Simulation summary

(001) triclinic Ni₃Fe₄(PO₄)₆ surface [P1̄, #2], outermost layer a half-occupied layer of O, subsurface FeO
functional: r2SCAN+U
filled surface-state position with respect to the VB maximum: 0.33 eV
isotropic surface stress f (tensile positive): 0.3 N/m

cristobalite-like GeSe2 [I-42d], (110) surface, ending in half a plane of GeSe2 over GeSe2
functional: r2SCAN+rVV10
filled surface-state position with respect to the VB maximum: 0.14 eV
isotropic surface stress f (tensile positive): 0.4 N/m

lithiotantite (LiTa₃O₈), (101̄) surface plane, outermost layer O, subsurface 2 O and O
functional: r2SCAN
filled surface-state position with respect to the VB maximum: 0.67 eV
isotropic surface stress f (tensile positive): -1.0 N/m

(112) tetragonal KPb₂Br₅ surface [I4/mcm, #140], outermost layer a half-occupied layer of Br, subsurface Br
functional: r2SCAN+rVV10
filled surface-state position with respect to the VB maximum: 0.15 eV
isotropic surface stress f (tensile positive): 0.2 N/m

(102) tetragonal BeAl₂SiN₄ surface [I4̄2m, #121], outermost layer BeAl₂SiN₄, subsurface BeAl₂SiN₄
functional: r2SCAN
filled surface-state position with respect to the VB maximum: 1.24 eV
offset of the empty surface band minimum below the bulk CBM: 0.25 eV
isotropic surface stress f (tensile positive): -0.6 N/m

(112̄0) hexagonal Er₃CuSnS₇ surface [P6₃, #173], outermost layer Er, subsurface Er and 3 S
functional: r2SCAN
remark: 4f levels left out
filled surface-state position with respect to the VB maximum: 0.16 eV
offset of the empty surface band minimum below the bulk CBM: 0.25 eV
isotropic surface stress f (tensile positive): -0.5 N/m

(001) orthorhombic LiSrBS₃ surface [Pnma, #62], outermost layer 3 S, subsurface SrB
functional: r2SCAN
filled surface-state position with respect to the VB maximum: 0.51 eV
isotropic surface stress f (tensile positive): 0.1 N/m

(010) orthorhombic Sr₄FeSbO₈ surface [Cmmm, #65], outermost layer 2 O, subsurface 2 Sr
functional: r2SCAN+U
filled surface-state position with respect to the VB maximum: 0.21 eV
isotropic surface stress f (tensile positive): 1.5 N/m

(101) tetragonal Ga₂GeSe surface [I4̄2d, #122], outermost layer a half-occupied layer of Ga, subsurface Se
functional: r2SCAN
filled surface-state position with respect to the VB maximum: 0.28 eV
isotropic surface stress f (tensile positive): 1.7 N/m

(0001) trigonal SrSbAsO₆ surface [P312, #149], outermost layer a half-occupied layer of Sr, subsurface 3 O
functional: r2SCAN
filled surface-state position with respect to the VB maximum: 0.27 eV
isotropic surface stress f (tensile positive): -1.1 N/m

(101̄0) rhombohedral potassium hexafluoroarsenate surface [R3̄m, #166], outermost layer F (out of 3 F), subsurface 2 F (out of 3 F) and KAs
functional: r2SCAN
filled surface-state position with respect to the VB maximum: 0.14 eV
isotropic surface stress f (tensile positive): 0.2 N/m

(010) monoclinic Ba₂ZnO₃ surface [C2/c, #15], outermost layer a half-occupied layer of Zn₄O₂, subsurface Ba₂O₃
functional: r2SCAN
filled surface-state position with respect to the VB maximum: 0.12 eV
offset of the empty surface band minimum below the bulk CBM: 0.76 eV
isotropic surface stress f (tensile positive): 1.0 N/m

(101) monoclinic C₆H₁₅NO₈ surface [P2₁, #4], outermost layer H, subsurface 2 H (out of C₂H₃O₅), CH, CH (out of CH₂), N, H (out of 3 H), HO, H, O, 2 H (out of 3 H), 2 H, H (out of CH₂), O, C₂HO₅ (out of C₂H₃O₅) and C₄H₂
functional: r2SCAN+rVV10
filled surface-state position with respect to the VB maximum: 0.14 eV
isotropic surface stress f (tensile positive): 0.0 N/m

(011) monoclinic lithium hexahydroxostannate surface [P2₁/c, #14], outermost layer a half-occupied layer of H, subsurface Li
functional: r2SCAN
filled surface-state position with respect to the VB maximum: 0.18 eV
isotropic surface stress f (tensile positive): 0.1 N/m

(010) monoclinic tricalcium tungstate surface [P2₁/c, #14], outermost layer O, subsurface O and CaO
functional: r2SCAN
filled surface-state position with respect to the VB maximum: 0.55 eV
isotropic surface stress f (tensile positive): -0.2 N/m

(001) triclinic Sr₂BiV₃O₁₁ surface [P1̄, #2], outermost layer O, subsurface O and SrBiO
functional: r2SCAN
filled surface-state position with respect to the VB maximum: 0.12 eV
isotropic surface stress f (tensile positive): 0.0 N/m

(110) orthorhombic BaCaGa₄O₈ surface [Imm2, #44], outermost layer a half-occupied layer of Ba, subsurface GaO
functional: r2SCAN
filled surface-state position with respect to the VB maximum: 1.05 eV
isotropic surface stress f (tensile positive): -0.1 N/m

(001) monoclinic magnesium perchlorate surface [P2₁/c, #14], outermost layer a half-occupied layer of O, subsurface a half-occupied layer of O, a half-occupied layer of Cl, a half-occupied layer of O, a half-occupied layer of O and Mg
functional: r2SCAN
filled surface-state position with respect to the VB maximum: 0.12 eV
isotropic surface stress f (tensile positive): 0.3 N/m

ScV3O9 [C2/c], (10-1) surface, ending in half a plane of O over VO, O and O
functional: r2SCAN
filled surface-state position with respect to the VB maximum: 1.08 eV
isotropic surface stress f (tensile positive): 1.2 N/m

Sr2ScSbO6 [P21/c], (10-1) surface, ending in O over O and O
functional: r2SCAN
filled surface-state position with respect to the VB maximum: 0.40 eV
offset of the empty surface band minimum below the bulk CBM: 1.31 eV
isotropic surface stress f (tensile positive): 0.8 N/m

(101) orthorhombic K₃LiSi₄ surface [Pnma, #62], outermost layer 2 K, subsurface K
functional: r2SCAN
filled surface-state position with respect to the VB maximum: 0.15 eV
offset of the empty surface band minimum below the bulk CBM: 0.59 eV
isotropic surface stress f (tensile positive): 0.3 N/m

Sr2InNbO6 [P21/c], (010) surface, ending in O over O and Sr
functional: r2SCAN
filled surface-state position with respect to the VB maximum: 0.90 eV
offset of the empty surface band minimum below the bulk CBM: 0.30 eV
isotropic surface stress f (tensile positive): 0.7 N/m

(001) calcium ferrite-type magnesium aluminate surface [Pnma, #62], outermost layer O, subsurface O and Mg
functional: r2SCAN
filled surface-state position with respect to the VB maximum: 0.45 eV
offset of the empty surface band minimum below the bulk CBM: 0.52 eV
isotropic surface stress f (tensile positive): 3.5 N/m

(111) monoclinic bismuth indate surface [C2/c, #15], outermost layer a half-occupied layer of O, subsurface Bi
functional: r2SCAN
filled surface-state position with respect to the VB maximum: 0.22 eV
isotropic surface stress f (tensile positive): 1.4 N/m

(100) cubic Zn₂Ge₃O₈ surface [P4₃32, #212], outermost layer a half-occupied layer of Zn, subsurface Ge₃O₈, 2 Zn, Ge₃O₈, 2 Zn, Ge₃O₈ and 2 Zn
functional: r2SCAN
filled surface-state position with respect to the VB maximum: 0.73 eV
isotropic surface stress f (tensile positive): 0.9 N/m

(010) monoclinic ZnCoP₂O₇ surface [P2₁/c, #14], outermost layer Zn, subsurface Co
functional: r2SCAN+U
filled surface-state position with respect to the VB maximum: 0.17 eV
offset of the empty surface band minimum below the bulk CBM: 0.25 eV
isotropic surface stress f (tensile positive): 0.2 N/m

(010) orthorhombic CsErSiS₄ surface [P2₁2₁2₁, #19], outermost layer a half-occupied layer of S, subsurface S
functional: r2SCAN+rVV10
remark: 4f levels left out
filled surface-state position with respect to the VB maximum: 0.52 eV
isotropic surface stress f (tensile positive): 0.0 N/m

hexagonal elpasolite Cs2NaAlF6 [R-3m], (01-12) surface, ending in Cs over F
functional: r2SCAN
filled surface-state position with respect to the VB maximum: 0.16 eV
isotropic surface stress f (tensile positive): 0.3 N/m

(100) orthorhombic rubidium tetrafluoroberyllate surface [Pnma, #62], outermost layer Rb, subsurface F
functional: r2SCAN
filled surface-state position with respect to the VB maximum: 0.26 eV
isotropic surface stress f (tensile positive): 0.3 N/m

BaLaCuS3 [Pnma], (101) surface, ending in Cu over S and S
functional: r2SCAN
filled surface-state position with respect to the VB maximum: 0.22 eV
isotropic surface stress f (tensile positive): 1.1 N/m

(100) orthorhombic LiGe₂N₃ surface [Cmc2₁, #36], outermost layer N, subsurface Ge
functional: r2SCAN
filled surface-state position with respect to the VB maximum: 0.21 eV
offset of the empty surface band minimum below the bulk CBM: 0.34 eV
isotropic surface stress f (tensile positive): -1.7 N/m

(110) cubic Ba₂CoWO₆ surface [Fm3̄m, #225], outermost layer 2 O, subsurface Ba₂CoWO₂
functional: r2SCAN+U
filled surface-state position with respect to the VB maximum: 0.25 eV
isotropic surface stress f (tensile positive): 0.5 N/m